{"formula": "Hg3Zn3Se2Te4", "sg": "Pmm2", "case": "neutral Se vacancy (next to 4 Zn), 24-atom cell, from the pure elements", "xc": "r2SCAN meta-GGA", "E_form [eV]": 3.48}
{"formula": "In4Pd3Pt", "sg": "R-3m", "case": "neutral v_Pt center, vs. pure elements, 32 atoms/cell", "xc": "GGA-PBEsol", "E_form [eV]": 0.93}
{"formula": "La2Ir3NiP4", "sg": "P-4m2", "case": "neutral La vacancy, 40-atom cell, from the pure elements", "xc": "HSE06 hybrid DFT", "remark": "doubtful: it includes the strain energy of another functional's geometry", "E_form [eV]": 5.45}
{"formula": "ordered Cs0.5Na0.5C", "sg": "Pbcm", "case": "neutral H_i center, vs. pure elements, 32 atoms/cell", "xc": "r²SCAN+D3(BJ)", "E_form [eV]": 1.60}
{"formula": "Ru5Mo2W", "sg": "Fmm2", "case": "neutral W_Ru center (site 1 of 3), vs. pure elements, 32 atoms/cell", "xc": "HSE06 hybrid DFT", "remark": "doubtful: it includes the strain energy of another functional's geometry", "E_form [eV]": 1.24}
{"formula": "CdI2-type hafnium(IV) telluride", "case": "neutral v_Te center, hafnium-rich, 27 atoms/cell", "xc": "rev-vdW-DF2", "E_form [eV]": 1.68}
{"formula": "TaV5Rh2", "sg": "P-4m2", "case": "neutral Ta-on-Rh antisite, 32-atom cell, from the pure elements", "xc": "GGA-PBEsol", "E_form [eV]": 1.64}
{"formula": "spinel mercury chromium selenide", "case": "neutral v_Se center, vs. pure elements, 28 atoms/cell", "xc": "r2SCAN meta-GGA", "E_form [eV]": 1.94}
{"formula": "Pt2WTiSi4", "sg": "P4/mmm", "case": "neutral Ti_Pt center (next to 2 Pt, 8 Si and 4 W), vs. pure elements, 32 atoms/cell", "xc": "MACE-MPA-0 (machine-learned potential)", "E_form [eV]": 0.11}
{"formula": "Ga2AgSc8", "sg": "C2/m", "case": "neutral v_Sc center (13-fold site), vs. pure elements, 33 atoms/cell", "xc": "HSE06 hybrid DFT", "remark": "doubtful: it includes the strain energy of another functional's geometry", "E_form [eV]": 0.41}
{"formula": "MoTi7CN3", "sg": "Cm", "case": "neutral v_Ti center (site 6 of 7), vs. pure elements, 36 atoms/cell", "xc": "PET-OMat-S (machine-learned potential)", "E_form [eV]": 3.62}
{"formula": "CdZn4Te5", "sg": "I-4", "case": "neutral Te vacancy (next to 1 Cd and 3 Zn), 30-atom cell, from the pure elements", "xc": "DFT-LDA", "remark": "doubtful: it includes the strain energy of another functional's geometry", "E_form [eV]": 3.19}
{"formula": "NiUBa2O6", "sg": "Fm-3m", "case": "neutral Li_i center, vs. pure elements, 40 atoms/cell", "xc": "MS0", "remark": "doubtful: it includes the strain energy of another functional's geometry", "E_form [eV]": 0.30}
{"formula": "InBaLiCl6", "sg": "P312", "case": "neutral Cl_i center, vs. pure elements, 27 atoms/cell", "xc": "HSE06 hybrid DFT", "E_form [eV]": 1.03}
{"formula": "SnInAg6", "sg": "P-6m2", "case": "neutral Sn_i center, vs. pure elements, 24 atoms/cell", "xc": "HSE06 hybrid DFT", "remark": "doubtful: it includes the strain energy of another functional's geometry", "E_form [eV]": 3.20}
{"formula": "Cu4AuZr", "sg": "F-43m", "case": "neutral Cu_Zr center, vs. pure elements, 24 atoms/cell", "xc": "r²SCAN+SOC", "E_form [eV]": 2.53}
{"formula": "Bi2RhTi4", "sg": "C2/c", "case": "neutral v_Ti center, vs. pure elements, 28 atoms/cell", "xc": "PET-OMAD-S (machine-learned potential)", "E_form [eV]": 1.62}
{"formula": "ordered HgS0.25Se0.5Te0.25", "sg": "I-42m", "case": "neutral Hg_Se center, vs. pure elements, 32 atoms/cell", "xc": "r²SCAN+D4", "E_form [eV]": 2.04}
{"formula": "Hf2ZrTiO8", "sg": "P-42m", "case": "neutral Zr interstitial, 24-atom cell, from the pure elements", "xc": "r²SCAN+D3(BJ)", "E_form [eV]": 1.21}
{"formula": "ordered In0.625Ga0.375Te0.125Se0.875", "sg": "Pm", "case": "neutral Ga_Se center (site 4 of 7), vs. pure elements, 32 atoms/cell", "xc": "PET-OMat-S+D3(BJ) (machine-learned potential)", "E_form [eV]": 2.43}
{"formula": "Al3FeZr3Si2", "sg": "P31m", "case": "neutral Fe_Si center, vs. pure elements, 27 atoms/cell", "xc": "PET-OMat-S (machine-learned potential)", "E_form [eV]": 1.23}
{"formula": "Ga3P2As", "sg": "C222", "case": "neutral v_P center (site 2 of 3), vs. pure elements, 24 atoms/cell", "xc": "GGA-PBEsol", "E_form [eV]": 3.23}
{"formula": "ordered Sr1.5Ca0.5Zn", "sg": "P4/mmm", "case": "neutral v_Sr center (14-fold site), vs. pure elements, 24 atoms/cell", "xc": "GGA-PBEsol", "E_form [eV]": 2.08}
{"formula": "IrV3Zr2", "sg": "P6_3/mmc", "case": "neutral vanadium-on-Ir antisite defect, vs. pure elements, 36 atoms/cell", "xc": "GGA-PBEsol", "E_form [eV]": 2.49}